{"formula": "Mn₂Ni₄Zn₂C", "sg": "#139", "xc": "DFT-r2SCAN", "remark": "metallic, and in good metals electrons carry most of the heat", "Pugh's ratio B/G": 1.94, "P-wave velocity V_P [km s⁻¹]": 5.92, "v_t [km s⁻¹]": 3.27, "average sound velocity [km s⁻¹]": 3.64, "characteristic Debye temperature Θ [K]": 483, "minimum lattice contribution to the thermal conductivity [W/m-K]": 1.4}
{"formula": "CrSAt", "sg": "#59", "xc": "r2SCAN+rVV10", "saturation magnetization [T]": 0.44}